formula & space group & system & functional & remark & result \\
\hline
C & Fd-3m & Co on C's site, charge +1, no free-carrier scattering & r2SCAN + T-matrix and Boltzmann transport & this method missed its lab check on dopants that give free carriers; rough, as it's largely extrapolated to long waves & phonon thermal conductivity at 300 K and a defect density of 1 × 10²¹ cm⁻³ 190 W/(m K) \\
cubic BAs & F-43m & Sb on As's site, neutral, 1e20 defects/cm³ & PBEsol (partly with r2SCAN force constants) + T-matrix and Boltzmann transport & the same calculation in r2SCAN missed its lab check & lattice thermal conductivity at 300 K with defect scattering from the mass difference only 226 W/(m K); κ_lat at 300 K with the defect modeled as a pure force-constant perturbation 659 W/(m K) \\
diamond-cubic Ge & - & substitutional chromium dopant (CrGe), 1 × 10^20 defects per cm^3, each with charge -1 and 3 unpaired electrons, no phonon scattering by free carriers & PBEsol (partly with r2SCAN force constants) + T-matrix and Boltzmann transport & the same calculation in r2SCAN missed its lab check on dopants that give free carriers; leaves out scattering by the defect's spin or reorientation; from a small supercell, whose images affect the defect strongly; the host's gap nearly or wholly closes in this functional & lattice thermal conductivity at 300 K with defect scattering from the mass difference only 48.8 W/(m K); κ_lat at 300 K with the defect modeled as a pure force-constant perturbation 19.6 W/(m K) \\
sapphire (Al2O3) & - & lead-for-aluminum substitution (PbAl), +1 charge state, excluding phonon scattering by free carriers, isotropic average & r2SCAN + T-matrix and Boltzmann transport & this method missed its lab check on dopants that give free carriers; the defect's scattering is probably a little low; may not be converged in the phonon mesh & κph (T = 300 K, n_def = 1 × 10¹⁷ cm⁻³) 39.5 W/(m K); lattice thermal conductivity (LTC) with 1 × 10^18 defects/cm^3 at T = 300 K 39.0 W/(m K); phonon contribution to the thermal conductivity at 300 K with 1 × 10¹⁹ defects per cm³ 36.0 W/(m K); κ_latt(300 K) at a defect concentration of 1×10²⁰ cm⁻³ 25.8 W/(m K); phonon thermal conductivity at 300 K and a defect density of 1 × 10²¹ cm⁻³ 10.3 W/(m K) \\
rutile SnO2 & No. 136 & tantalum-for-tin substitution (TaSn), charge state +1, free-carrier scattering neglected, defect concentration 1 × 10²⁰ cm⁻³, directionally averaged & HSE06 (partly with r2SCAN force constants) + T-matrix and Boltzmann transport & the same calculation in r2SCAN missed its lab check on dopants that give free carriers; the defect's scattering is probably a little low & κ_lat at 300 K with the defect modeled as a pure force-constant perturbation 42.2 W/(m K) \\
zinc-blende GaAs & No. 216 & lithium-for-gallium substitution (LiGa), -2 charge state, 1 × 10²⁰ defects per cm³, excluding phonon scattering by free carriers & HSE06 (partly with r2SCAN force constants) + T-matrix and Boltzmann transport & the same calculation in r2SCAN missed its lab check on dopants that give free carriers; the change in the bonds probably reaches beyond the atoms calculated; from a small supercell, whose images affect the defect strongly & lattice thermal conductivity at 300 K with defect scattering from the mass difference only 37.4 W/(m K) \\
3C-SiC & F-43m & Zn on C's site, charge +4, Zn relaxed off the site, like an interstitial beside a vacancy, no free-carrier scattering, 1e20 defects/cm³ & HSE06 (partly with r2SCAN force constants) + T-matrix and Boltzmann transport & the same calculation in r2SCAN missed its lab check on dopants that give free carriers; may not be converged in the phonon mesh; from a small supercell, whose images affect the defect strongly & lattice thermal conductivity at 300 K with defect scattering from the mass difference only 261 W/(m K) \\
wurtzite AlN & No. 186 & oxygen-for-nitrogen substitution (ON), q = -1, O relaxed off-site, no electron–phonon scattering, defect density 1e20 cm⁻³, isotropic average & PBEsol (partly with r2SCAN force constants) + T-matrix and Boltzmann transport & the same calculation in r2SCAN missed its lab check on dopants that give free carriers; the defect's scattering is probably a little low & LTC at 300 K with a 20 nm boundary MFP 27.1 W/(m K); LTC at 300 K with a 100 nm boundary MFP 54.0 W/(m K); LTC at 300 K with a 1000 nm boundary MFP 80.2 W/(m K) \\
zinc-blende AlP & - & tungsten-for-aluminum substitution (WAl), 1 × 10^20 defects per cm^3, each with charge +1 and 2 unpaired electrons, no phonon scattering by free carriers & r2SCAN + T-matrix and Boltzmann transport & this method missed its lab check on dopants that give free carriers; leaves out scattering by the defect's spin or reorientation & lattice thermal conductivity at 300 K with defect scattering from the mass difference only 40.2 W/(m K) \\
alpha-Ga2O3 & R-3c & Ti on Ga's site, charge +1, no free-carrier scattering, averaged over directions & HSE06 (partly with r2SCAN force constants) + T-matrix and Boltzmann transport & the same calculation in r2SCAN missed its lab check on dopants that give free carriers; the defect's scattering is probably a little low & κph (T = 300 K, n_def = 1 × 10¹⁷ cm⁻³) 14.7 W/(m K); lattice thermal conductivity (LTC) with 1 × 10^18 defects/cm^3 at T = 300 K 14.7 W/(m K); phonon contribution to the thermal conductivity at 300 K with 1 × 10¹⁹ defects per cm³ 14.6 W/(m K); κ_latt(300 K) at a defect concentration of 1×10²⁰ cm⁻³ 14.2 W/(m K); phonon thermal conductivity at 300 K and a defect density of 1 × 10²¹ cm⁻³ 11.7 W/(m K) \\
zinc-blende AlAs & - & chlorine-for-arsenic substitution (ClAs), defects of charge +2, ignoring scattering from mobile carriers & PBEsol (partly with r2SCAN force constants) + T-matrix and Boltzmann transport & the same calculation in r2SCAN missed its lab check on dopants that give free carriers; the defect's scattering is probably a little low; rough, as an atom is too loosely held to be harmonic & κph (T = 300 K, n_def = 1 × 10¹⁷ cm⁻³) 69.8 W/(m K); lattice thermal conductivity (LTC) with 1 × 10^18 defects/cm^3 at T = 300 K 65.2 W/(m K); phonon contribution to the thermal conductivity at 300 K with 1 × 10¹⁹ defects per cm³ 47.0 W/(m K); κ_latt(300 K) at a defect concentration of 1×10²⁰ cm⁻³ 17.4 W/(m K); phonon thermal conductivity at 300 K and a defect density of 1 × 10²¹ cm⁻³ 3.35 W/(m K) \\
zinc-blende InAs & No. 216 & magnesium-for-indium substitution (MgIn), -1 charge state, 1 × 10²⁰ defects per cm³, excluding phonon scattering by free carriers & r2SCAN + T-matrix and Boltzmann transport & this method missed its lab check on dopants that give free carriers; the defect's scattering is probably a little low; the change in the bonds probably reaches beyond the atoms calculated; the host's gap nearly or wholly closes in this functional & κ_lat at 300 K with the defect modeled as a pure force-constant perturbation 20.2 W/(m K) \\